DFT results

LDA predicts that an As dopant on a Se site in Sn$_4$S$_5$Se$_2$Te (Cm) (on 1 of 4 sublattice sites) (remark: doubtful) has a total spin moment per cell of 0.136 Bohr magnetons and a highest spin magnetic moment among all atomic sites of 0.049 Bohr magnetons. mBJ predicts that a neutral Mg vacancy in MgSiO3 (C2/m) (30-atom cell) has a total spin moment per cell of 1.937 Bohr magnetons and a highest spin magnetic moment among all atomic sites of 0.694 Bohr magnetons.